DFT results

With r²SCAN, we obtain for an Au-on-Zn substitution (AuZn) (site 1 of 2) in In₂Zn₂CdO₆ [R3m] (1/8 substitution) a substitution energy of 4.53 eV. With PET-OMAD-S (machine-learned potential), we obtain for a Sb-on-Si substitution (SbSi) (site 2 of 3) in ordered PtGe₀.₂₅Si₀.₇₅ [Pm] (1/12 substitution) a substitution energy of 1.17 eV. Calculations on a Cl-on-O substitution (ClO) (site 1 of 2) in trirutile magnesium antimonate (1/24 substitution) with r2SCAN+D3(BJ)-ATM yield a substitution energy of 4.49 eV. With SCAN, we obtain for a F-on-O substitution (FO) (next to 1 W) in ordered W₀.₅Mo₀.₅O₃ [P4mm] (1/24 substitution) (remark: doubtful: it includes the strain energy of another functional's geometry) a substitution energy of -1.21 eV.